DFT results

[r²SCAN] P5 V2 (Pnma, no. 62): volume per atom = 13.9 Å^3/atom